At the DFT-r2SCAN level, the V_{Sb}-Hᵢ associate in GaSb (charge 0) (remark: such values missed their lab check, which had only other elements; one k-point can split like atoms by about 0.3 eV) shows an initial-state ΔE_B(Sb 3d) w.r.t. perfect crystal (avg. of 2 atoms at r = 4.4 Å from defect center, higher-valued of 2 site types at this r) of 0.14 eV, a Sb 3d core-electron binding energy shift ΔCEBE referenced to defect-free bulk (initial-state model, mean of 2 atoms at a distance of 4.8 Å from the defect centre) of -0.11 eV, an initial-state Ga 2p core-level binding energy shift relative to the pristine crystal for an atom 5.3 Å from the defect center of -0.19 eV and an initial-state Ga 2p core-level binding energy shift relative to the pristine crystal for an atom 5.7 Å from the defect center of -0.17 eV.